DFT results

rev-vdW-DF2 run on the reaction BOC(CF3)(CHC(CF3)(O))* → hfac* + B* on Cu(111), hfac: hexafluoroacetylacetonate (remark: not checked against measurements) finished: reaction energy with each species adsorbed separately = 1.70 eV
optB88-vdW//rev-vdW-DF2 run on reaction SiH2SiH2* → 2 SiH2* on Mo/Si-terminated tetragonal MoSi2(110) (remark: not checked against measurements) finished: reaction energy with each species adsorbed separately = -0.25 eV
r²SCAN+rVV10 run on dried amorphous SiO2, with strained, exposed Si and 1.4 free OH per nm², reaction SiH3Me → SiCH5* + H* (SiH3Me = methylsilane), 1.45 nm² cell (remark: not checked against measurements; one patch of a glass that a learned potential made; the slab has a lower form) finished: ΔE_rxn (separated reactants → adsorbed products) = -1.55 eV
RPBE//r²SCAN+rVV10 run on hydroxylated monoclinic HfO2(-111), with 2.3 terminal OH and 2.3 bridging OH per nm², reaction O-Hf(NMe2)3* → O-Hf(NMe2)(NMeCH2)* + HNMe2 (hydrogen transfer between ligands; following O-H* + Hf(NMe2)4 → O-Hf(NMe2)3* + HNMe2; the grafted Hf is bonded to two O of the surface), 1.31 nm² cell (remark: not checked against measurements) finished: reaction energy to the separated products = 1.53 eV, reaction energy, final state = products on the surface before desorption = 1.02 eV, ΔE_des of the gaseous product = 0.51 eV
r²SCAN+rVV10//rev-vdW-DF2 run on dissociation of adsorbed AlCl into adsorbed Al and Cl on Ru(0001) (remark: this method puts whole depositions too far uphill) finished: reaction energy with each species adsorbed separately = 0.08 eV
optB88-vdW//rev-vdW-DF2 run on elementary step CH2CHCO* + * → CH2CCO* + H* on Rh(111) (remark: not checked against measurements) finished: reaction energy with each species adsorbed separately = 0.27 eV
RPBE//r²SCAN+rVV10 run on clean (110) surface of molybdenum, reaction SiMe2(nOct)(NMe2) → C12H28NSi* + H* (by C-H scission; SiMe2(nOct)(NMe2) = (dimethylamino)dimethyl(octyl)silane), 1.54 nm² cell (remark: not checked against measurements) finished: reaction energy from the separated reactants to the adsorbed products, with the surface annealed = 0.39 eV
optB88-vdW//r²SCAN+rVV10 run on H-capped silicon (100)-(2×1) surface, one H on each atom of the dimers, reaction Si-H* + RuCpEt(CO)2 → Si-Et* + RuH(C5H5)(CO)2 (RuCpEt(CO)2 = dicarbonyl(cyclopentadienyl)(ethyl)ruthenium), 1.18 nm² cell (remark: not checked against measurements) finished: ΔE_rxn (separated reactants → adsorbed products) = -1.28 eV, overall energy change of reaction from isolated reactants to isolated products = -0.69 eV, gaseous product desorption energy = 0.59 eV
rev-vdW-DF2 run on the reaction CHCHC(CHC)CHCH* → CHCHC(CHC)CHC* + H* on Ni(111) (remark: not checked against measurements) finished: reaction energy with each species adsorbed separately = -0.04 eV
rev-vdW-DF2 run on step Co(CH3C(O)CHC(CH2)O)* → Co* + CH3C(O)CHC(CH2)O* on the (100) face of CoSi, Co/Si-terminated (remark: this method puts whole depositions too far uphill) finished: reaction energy with each species adsorbed separately = 0.41 eV
RPBE//r²SCAN+rVV10 run on fluorinated anatase TiO2(101), with 5.2 terminal F and 5.2 bridging F per nm², etch step *TiF2 + HCl(g) → *TiF2-Cl + H (on 1 F) (HCl splitting its H-Cl bond), 1.16 nm² cell (remark: not checked against measurements; other bonds change too; the product isn't quite the equation's) finished: energy of the product state with respect to the non-interacting reactants = 0.42 eV
r²SCAN+rVV10//rev-vdW-DF2 run on elementary step CH2* + * → CH* + H* on Ir(211) (remark: not checked against measurements) finished: reaction energy with each species adsorbed separately = -0.51 eV
r²SCAN+rVV10//rev-vdW-DF2 run on surface decomposition of CH3CH2CH2* to CH3CHCH2* + H* on the Si termination of NbSi2(10-12) (remark: not checked against measurements) finished: reaction energy with each species adsorbed separately = 0.19 eV
r²SCAN+rVV10 run on bare TiN(100) slab, reaction pyrrole → C4H4N* + H* (by C-H scission, with the H going to the surface's N), 1.16 nm² cell (remark: not checked against measurements; its electronic state is in doubt) finished: ΔE_rxn (separated reactants → adsorbed products) = 0.30 eV
optB88-vdW//rev-vdW-DF2 run on CH3C(CH2)NH2_ad → CH2C(CH2)NH2_ad + H_ad on δ-Ni2Si (100) (Ni-terminated, axes b < a < c) (remark: not checked against measurements) finished: reaction energy with each species adsorbed separately = 0.33 eV
rev-vdW-DF2 run on Mo(NH2)I2* dissociation to Mo(NH2)I* and I* on the Mo/N termination of β-Mo2N(001) (remark: this method puts whole depositions too far uphill; the program warned about an electronic state) finished: reaction energy with each species adsorbed separately = -0.47 eV